F-modified m-ZrO$_2$(001) with 7.5 nm⁻² bridge-bonded F, after 2:1 F-for-O substitution of 1.9 O nm⁻², reaction O(surface) + F2(g) → 2 F(surface) + 1/2 O2(g), surface area of 1.07 nm² per cell
functional: RPBE//r2SCAN+rVV10
remark: not checked against measurements; a rebuilt layer, which a real surface needn't reach
mean differential reaction energy over the range from zero to this coverage: -4.28 eV

reaction CoH(PF$_3$)$_4$(g) + 2 SiH$_3$N(CH$_3$)$_2$(g) → CoSi$_2$(s) + 4 PF$_3$(g) + 2 CH$_3$NCH$_2$(g) + 9/2 H$_2$(g)
functional: optB88-vdW//rev-vdW-DF2
remark: this method missed its lab check, putting depositions too far uphill
E$_{elec}$(products) − E$_{elec}$(reactants): 3.51 eV
reaction free energy ΔG(T = 200 °C, p$_i$ = 1 bar for each gas): -2.12 eV
reaction free energy ΔG(T = 300 °C, p$_i$ = 1 bar for each gas): -3.14 eV
reaction free energy ΔG(T = 400 °C, p$_i$ = 1 bar for each gas): -4.15 eV

baddeleyite-type hafnia, F$_\text{i}$–Nb$_\text{Hf}$ complex, charge -2, spin 1, about C1 symmetry, nucleus: O with 3 Hf at 2.14 to 2.25 Å and 1 Nb at 2.19 Å, 2.19 Å from the atom with the most spin
functional: DD-PBE0 on HSE06 geometries
isotropic ¹⁷O HFCC: 0.76 MHz
anisotropic part b of the ¹⁷O hyperfine interaction (A∥ = a$_{iso}$ + 2b): 2.02 MHz
¹⁷O quadrupole coupling constant: 1.02 MHz
net unpaired spin inside the atomic Voronoi polyhedron: 0.065 electrons

VSi2 (space group P6222), free-standing 0.97 nm diameter [2-1-10] nanowire, 27 atoms per repeat, as V9Si18, 300 K, current along the wire
functional: r²SCAN
remark: not checked against measurements; partly reconstructed from the ideal cut; magnetic here, unlike the bulk, perhaps spuriously
ballistic conductance G$_b$: 3.15 G₀
Sharvin conductance per unit cross section G$_{Sh}$/A: 0.328 ×10¹⁵ S/m²
ballistic conductance per unit area normalised by its bulk value: 0.803
(σ/τ)/(σ/τ)_bulk at equal constant τ: 1.12
percentage of ballistic conductance carried by majority-spin electrons: 49 %

indium phosphide, In$_\text{P}$ defect, M$_{tot}$ = 3 μ_B at q = +1, M$_{tot}$ = 2 μ_B at q = 0
functional: HSE06 + one-dimensional multiphonon theory
remark: such values missed their lab check badly, and real capture can be far faster
direct NMP hole capture cross section, 300 K, charge state 0: 2.4e-17 cm²
direct NMP hole capture cross section, 150 K, charge state 0: 1.2e-18 cm²
direct NMP hole capture cross section, 450 K, charge state 0: 1.3e-16 cm²
hole trapping coefficient at 300 K via direct multiphonon emission, trap charge state 0 prior to capture: 3.3e-10 cm³/s
local Arrhenius activation energy of the cross-section for capturing a hole at charge 0, near 300 K: 0.11 eV

a single Cr adatom on bare NiSi(010), in the setting Pnma, whose b is the shortest axis
functional: transition-state theory on rev-vdW-DF2 with r2SCAN+rVV10's prefactor
remark: the same calculation in r2SCAN+rVV10 missed its lab check on barriers; the adatom is metastable, as it's lower once it enters or rearranges the surface; the thin slab distorts; the surface is metastable, as it has a lower form
k$_{hop}$,2 per path, second-easiest direction (T = 25 °C): 5.1e-13 s⁻¹
k$_{hop}$,2 per path, second-easiest direction (T = 100 °C): 5.9e-08 s⁻¹
k$_{hop}$,2 per path, second-easiest direction (T = 250 °C): 0.035 s⁻¹
k$_{hop}$,2 per path, second-easiest direction (T = 400 °C): 55 s⁻¹

pristine Si(100) in the p(2×2) asymmetric-dimer structure, one impact of a neutral 25 eV Br atom, impact along the surface normal, target point offset 0.1 Å from the highest Si, initial lateral distances 0.10 Å to top Si and 1.82 Å to subsurface Si (1.4 Å deep), substrate temperature 0 K, at the time of maximum force on the incident particle
functional: r²SCAN
remark: not checked against measurements; one trajectory, not a mean
E$_{pot}$ − E$_{pot}$(slab at rest, projectile at ∞): 4.33 eV

Tm-substituted Pbca HfO$_2$ (antipolar orthorhombic), Tm/(all cations) = 6.25%, compensating O vacancy site fraction = 1.56%, zero external stress, random alloy modelled by one Hf$_{30}$Tm$_2$O$_{63}$ SQS
functional: DFT-LDA
remark: not checked against measurements
energy above the polar orthorhombic phase (Pca2_1): -10.4 meV per formula unit

the aqueous cleavage of the Si-N bond of SiF3-NHCH3 (a cluster model of SiCN) by HF2⁻, 3 further explicit waters, etchant at 1 mol/L, an alternative to the lowest path found, associative path
functional: ωB97M-V/C-PCM//B3LYP-D4
remark: this method missed its lab check; ωB97M-V's Si-N barriers are far below those from measured etch rates
Gibbs free energy barrier at 25 °C (largest rise from the reactants or any preceding minimum): 52.7 kJ mol⁻¹

2H-MoSe2 (space group P63/mmc), Sc on Mo's site
functional: G0W0 from r2SCAN + r2SCAN+rVV10 relaxation energies
remark: less sure for a partly filled d or f shell; a charge may not be stable; not converged with the cell's size; not checked against measurements
transition level ε(3-/2-) measured from the VBM: 1.37 eV

θ-aluminum oxide, H$_\text{i}$–Hf$_\text{Al}$ complex, charge 0, Cs symmetry, local vibrational mode: the highest of 3
functional: r²SCAN
H→D isotope shift of the defect's harmonic vibrational frequency: -472.1 cm-1
harmonic H/D frequency ratio with the defect's H replaced by D: 1.385

O-vacancy–H complex near the interface of HfO$_2$ on SiO$_2$ on Si(001), 0.1 Å deep in a-SiO$_2$ from interface 1 (top (001) surface of Si)
functional: TASK
remark: one site in one model; a metastable level in HSE06; the same calculation in HSE06 missed its lab check
(+1/0) charge transition level above the Si VBM: 0.77 eV
(0/-1) charge transition level above the Si VBM: 0.46 eV

4H-SiC (space group P63mc), Re on C's site, 4H polytype, quasi-cubic (k) C site, charge +1, 2 unpaired electrons, Re relaxed off the site, no free-carrier scattering, 1e20 defects/cm³, averaged over directions
functional: r2SCAN + T-matrix and Boltzmann transport
remark: this method missed its lab check on dopants that give free carriers; the defect's scattering is probably a little low; leaves out scattering by the defect's spin or reorientation
lattice thermal conductivity κ$_L$ at 300 K including only the force-constant perturbation of the defect: 235 W/m-K

H-decorated V_O near the interface between Al$_2$O$_3$ and GaN(0001), depth 4.8 Å in a-Al$_2$O$_3$ from interface 1 with the Ga face (0001) of GaN
functional: r²SCAN
remark: one site in one model; not checked against measurements
binding energy of H referenced to interstitial H (5.1 Å into the amorphous Al$_2$O$_3$), Fermi energy at the CBM of GaN, positive = bound: 0.44 eV

the aqueous cleavage of the Si-Si bond of SiF3-SiH3 (a cluster model of silicon) by OH⁻ with N(CH3)4⁺, 3 further explicit waters, etchant at 1 mol/L, its parts already together, associative path
functional: ωB97M-V/SMD//B3LYP-D4
remark: this method missed its lab check
gas-phase electronic term ΔE‡_gas of the Gibbs energy of activation at 25 °C: 76.9 kJ mol⁻¹
continuum solvation term of the activation Gibbs energy ΔG‡ at 25 °C: 5.3 kJ mol⁻¹
ΔZPE‡ at 25 °C: -7.5 kJ mol⁻¹
thermal enthalpy correction to ΔG‡ (excluding ZPE) at 25 °C: -0.9 kJ mol⁻¹
entropy term (-TΔS) of the free energy barrier at 25 °C: 1.8 kJ mol⁻¹

Si-C scission of SiF$_3$-CH$_2$NH$_2$ by F⁻ in water, modelling a low-k film before or after plasma exposure, associative pathway, 3 additional explicit waters, etchant concentration 1 mol/L
functional: DLPNO-CCSD(T)/CBS//B3LYP-D4 plus ωB97M-V/SMD solvation
remark: this method missed its lab check
ΔG$_{RC}$ relative to isolated reactants (T = 25 °C): 37.9 kJ mol⁻¹
ΔG of the first intermediate (adduct) vs. separated reactants at 25 °C: -38.5 kJ mol⁻¹
free energy of the second transition state (formation of the Si–F bond) relative to the isolated reactants at 25 °C: -6.3 kJ mol⁻¹
relative free energy at 25 °C of the adduct formed as the second intermediate, with the sum of the isolated reactants set to zero: -32.3 kJ mol⁻¹
Gibbs energy of the third transition state relative to the separated reactants (Si-C breaks and 3 H transfers, 25 °C): 78.2 kJ/mol
Gibbs free energy of the product complex relative to the separated reactants at 25 °C: -131.3 kJ mol⁻¹

InGaZnO$_4$:S (R3m) at a doping concentration of 7.7×10²⁰ cm⁻³ (1.56% of O replaced), Ga and Zn in separate layers, periodic neutral dopants, site beside 1 Ga and 3 Zn, undoped r2SCAN lattice, site symmetry 3m, no SOC
functional: TASK on r2SCAN geometries
remark: not checked against measurements; another form is close in energy, and other methods may prefer it
E$_v$(doped) − E$_v$(undoped) for the lowest sublevel of the split edge: -0.192 eV
spectral weight w of the lowest-lying state split from the VB edge: 38 %
doping-induced shift of the second-lowest sublevel of the split valence band edge: 0.187 eV
second-lowest-sublevel spectral weight of the split valence band edge E$_v$: 55 %

amorphous-phase In$_2$O$_3$, In atom (bonded to 5 O; to 6 O without the defect; 3.97 Å from the defect) at interstitial H (charge -1; as a hydroxyl; nearest metals In at 2.3 Å, In at 2.7 Å, In at 2.7 Å, In at 2.8 Å and In at 3.1 Å)
functional: r²SCAN
remark: such values missed their lab check, which had only other elements; a learned potential made the glass; it may ionize in a larger cell; metals trap two of the electrons, and in HSE06 such forms are almost never as stable as charge +1; includes a lasting rearrangement of the glass
¹¹⁵In quadrupole coupling C_Q (eQV_zz/h): -196 MHz
quadrupolar asymmetry: 0.49

SiH$_2$CH$_3$ on NiSi$_2$(111) with Si termination and an Ni precoverage of 15.6 per nm², in-plane cell area 1.15 nm²
functional: rev-vdW-DF2
remark: this method missed its lab check on clean surfaces
energy of formation from CH$_4$(g), SiH$_4$(g) and H$_2$(g): -1.49 eV
change in adsorbate binding energy from the clean surface (positive = weakened, negative = strengthened): -0.99 eV

acidic Ga–O hydrolysis (cluster: GaCl$_2$(H$_2$O)-OGa(OH)$_2$(H$_2$O), model for: Ga$_2$O$_3$, etchant: aq. H$_3$O⁺), hydrolysis in 1 M etchant with 3 extra explicit solvent waters
functional: ωB97M-V/SMD//B3LYP-D4
remark: this method missed its lab check; includes the metal's uptake of water; the metal may hold too few waters; forms with a further bridge, which can be much lower, were left out
ΔG$_{RC}$ relative to isolated reactants (T = 25 °C): -19.7 kJ mol⁻¹
free energy barrier to Ga–O bond breaking measured from the isolated reactants at 25 °C: 7.5 kJ mol⁻¹
Gibbs free energy of the product complex relative to the separated reactants at 25 °C: -6.6 kJ mol⁻¹

pristine Rh(111), surface Rh atom (bonded to H and 9 Rh, and to C of the adsorbate; 0.2 Å above the adsorbate-free surface's top heavy atom) beside the adsorbed product of the step OMe* → H2C=O* + H* (earlier: OMe is adsorbed alone), coverage = 1.01/nm2
functional: RPBE ΔSCF on r2SCAN+rVV10 geometries
remark: the product may have lower forms
Rh 3d5/2 core-level binding energy (CLBE, Fermi-level reference, aligned to one measured peak): 307.06 eV
binding energy offset of the rhodium 3d5/2 photoemission peak from the substrate's own peak: -0.16 eV

the aqueous cleavage of the Ti-N bond of Ti(OOH)(OH)2-NHTi(OH)3 (a cluster model of titanium nitride in peroxide) by HF2⁻, 3 further explicit waters, etchant at 1 mol/L, a path on which the metal first binds the new group
functional: ωB97M-V/SMD//B3LYP-D4
remark: this method missed its lab check; the change with temperature is unreliable; a structure keeps a stray imaginary mode; rough, as its top isn't a saddle; the metal has fewer neighbors than in many solids, so may react far more easily than its film; the metal may hold too few waters; ωB97M-V's barriers on metals are below measured ones; forms with a further bridge, which can be much lower, were left out
Gibbs free energy barrier at 80 °C (largest rise from the reactants or any preceding minimum): 24.4 kJ mol⁻¹
common logarithm of the transition-state theory (TST) rate per bond per second in 1 molar etchant at 80 °C: 9.3

amorphous In-Ga oxide (In:Ga = 2:1), O atom (of those within 4 Å) whose 1s level changes most at an O vacancy (charge +2)
functional: r2SCAN with half a core hole
remark: such values missed their lab check; a learned potential made the glass; some sites aren't minima in HSE06; some sites include a lasting rearrangement of the glass
site-to-site variation (1σ) in the O K-edge XAS centroid energy across 35 sites: 0.35 eV
centroid of the O K-edge X-ray absorption spectrum from 528 to 548 eV, broadened by 1 eV, aligned to the experimental peak of ZnO and averaged over the 11 O sites coordinated by 2 In and 1 Ga: 538.67 eV
centroid of the O K-edge X-ray absorption spectrum from 528 to 548 eV, broadened by 1 eV, aligned to the experimental peak of ZnO and averaged over the 7 O sites coordinated by 2 In and 2 Ga: 538.93 eV
center of gravity of the O K-edge absorption from 528 to 548 eV (mean of the 5 sites coordinated to 3 In, 1 eV broadening, energy scale calibrated to the measured ZnO peak): 538.35 eV
centroid of the O K-edge X-ray absorption spectrum from 528 to 548 eV, broadened by 1 eV, aligned to the experimental peak of ZnO and averaged over the 6 O sites coordinated by 3 In and 1 Ga: 538.47 eV
centroid of the O K-edge X-ray absorption spectrum from 528 to 548 eV, broadened by 1 eV, aligned to the experimental peak of ZnO and averaged over the 4 O sites coordinated by 1 In and 2 Ga: 539.16 eV

molybdenum monocarbide (space group P-6m2, #187), Ge$_\text{Mo}$ defect
functional: PBEsol on r2SCAN geometries
remark: not checked against measurements
solution energy of Ge relative to bulk Ge and bulk Mo: 4.95 eV

a single Ti adatom on Ta(110) under 3% of biaxial tension
functional: transition-state theory on r2SCAN+rVV10
remark: not checked against measurements; functionals disagree on its spin
hop frequency per pathway in the easiest direction at 25 °C: 6.1e+07 s⁻¹
hop frequency per pathway in the easiest direction at 100 °C: 5.1e+08 s⁻¹
hop frequency per pathway in the easiest direction at 250 °C: 5.7e+09 s⁻¹
hop frequency per pathway in the easiest direction at 400 °C: 2.2e+10 s⁻¹

amorphous In-Zn-O with In:Zn = 1:1, Zn atom (bonded to 4 O at 1.97 to 2.15 Å), quenched sample no. 6, free of defects
functional: HSE06 on r2SCAN geometries
remark: such values missed their lab check; a learned potential made the glass
⁶⁷Zn quadrupolar coupling constant C_Q: 22.0 MHz

amorphous In-Ga-Zn oxide (In:Ga:Zn = 2:1:3), O atom (bonded to 1 In, 1 Ga and 2 Zn; 3.15 Å from the defect) at an O vacancy (charge +2; the missing O was bonded to 3 In and 1 Zn; nearest metals In at 2.2 Å, Zn at 2.4 Å, In at 2.4 Å, In at 2.5 Å and Zn at 2.8 Å)
functional: LAK on r2SCAN geometries
remark: such values missed their lab check; a learned potential made the glass
nuclear quadrupole coupling constant C_Q of ¹⁷O: 2.91 MHz

B1-phase GaN with Li occupying 4.17% and P occupying 4.17% of cation sites, zero external stress, random alloy modelled by one Ga$_{44}$Li$_2$P$_2$N$_{48}$ SQS
functional: GGA-PBEsol
remark: not checked against measurements
a-axis lattice constant: 4.225 Å

amorphous indium lanthanum oxide (In:La = 5:1 in atomic ratio) with interstitial hydrogen, Fermi level at the conduction band edge, relative to ½H$_2$
functional: HSE06 (relaxed in HSE06)
remark: a learned potential made the glass; not checked against measurements
formation energy standard deviation among defect sites, charge +1: 0.31 eV
SD over sites of the formation energy E$_f$ in the -1 charge state (non-hydride configurations excluded at -1): 0.35 eV

InF$_3$(01-12), ligand transfer F* + BCl3 → Cl* + BFCl2, which hands Cl to a top In atom (originally bonded to 6 F; already with 2 Cl in place of as many F), surface area of 1.17 nm² per cell
functional: r2SCAN+rVV10
remark: not checked against measurements; a state may be metastable
energy of the separated products relative to the separated reactants, in the most stable surface configuration found: -0.51 eV

In-Ga-Zn oxide (amorphous, 2:3:1 metal atomic ratio), In atom (bonded to 6 O; 3.77 Å from the defect) at interstitial H (charge +1; as a hydroxyl; nearest metals Zn at 2.5 Å, In at 2.7 Å, Zn at 2.7 Å, In at 2.8 Å and Ga at 3.1 Å)
functional: r²SCAN
remark: not checked against measurements; a learned potential made the glass; includes a lasting rearrangement of the glass; without the cell's charged background, about 0.2 eV higher per unit of positive charge; with the core hole its sign may differ
initial-state chemical shift of the In 1s binding energy from its mean in the defect-free film: -0.21 eV
initial-state In 1s core-level binding energy shift relative to the same atom in the defect-free structure: -0.12 eV

gallium arsenide, Si$_\text{Ga}$–O$_\text{As}$ complex, charge +1, spin 1/2, about C1 symmetry, nucleus: Ga with 3 As at 2.40 to 2.42 Å, 4.14 Å from the atom with the most spin
functional: DD-PBE0 on HSE06 geometries
remark: this charge is never the stable one; the isotropic part lacks core polarization
isotropic hyperfine parameter a(⁶⁹Ga): 50.3 MHz
b(⁶⁹Ga) (axial hf term, A∥ = a + 2b): 18.3 MHz